Formula & Space group & Case & Functional & Remark & Result & expt. \\
\hline
ordered Al0.5Ga0.5Te0.5Se0.25S0.25 & - & nanosheet & HSE06 & doubtful & E_vac − E_VBM 5.39 eV & - \\
AlGaInN3 & P21 & (100) slab, thickness t = 9.8 Å & SevenNet-l3i5 (machine-learned potential) & - & surface formation energy 1.42 J/m^2 & - \\
LaSiGeTaO8 & I-4m2 & - & HSE06 & - & calculated bandgap energy 4.70 eV & - \\
Bi2TeSe & P3m1 & Cl substituting for Te (site 3 of 3), 1 in 9 & PBEsol+D3(BJ) & - & calculated E_LUMO − E_HOMO 0.000 eV & - \\
ordered GeS0.25Se0.75 & Pm & Al on the Ge site (site 3 of 4), site fraction 1/16 & LDA & doubtful: the moment doesn't fit the electron count, so bands are partly filled on this k-mesh & net spin magnetization integrated over the cell 0.730 μB; max. atomic spin moment m_s 0.112 μB & - \\
L10 NiPd & P4/mmm & (110) slab, thickness t = 3.8 Å & EAM (force field) & - & surface formation energy 1.68 J/m^2 & - \\
BN & P-6m2 & sheet, 2 layers & r2SCAN & doubtful & EA 0.98 eV & BN (cubic, F-43m): electron affinity -0.3 eV \\
ZnCu & R-3m & (11-20) slab, thickness t = 6.6 Å & PBEsol & - & vacuum work function 4.34 eV & - \\
Ca6N2SbAs & Fm-3m & neutral Ca self-interstitial, 30 atoms per supercell & PBE & - & greatest distance moved by any host atom 1.224 Å & - \\
delta′-NbN & - & - & rVV10 & - & average DOS within approximately ±0.2 eV of the Fermi level 0.203 states/eV per atom; Fermi velocity averaged over the Fermi surface 4.374 10⁵ m/s & - \\
PdPt3Si2 & Amm2 & neutral Pd vacancy (site 1 of 2), 36 atoms per supercell & r2SCAN & - & average DOS within approximately ±0.4 eV of the Fermi level 0.182 states/eV per atom & - \\
Zn5CdO6 & P3m1 & neutral Zn vacancy (site 3 of 5), 48 atoms per supercell & PBEsol & - & mean radial displacement of the defect's first coordination shell (positive outward) 0.158 Å; greatest distance moved by any host atom 0.185 Å & - \\